DFT results

monoclinic Ni(NO3)2·2H2O [P21/c, No. 14] by r2SCAN+U+rVV10 → computed band gap Eg 3.57 eV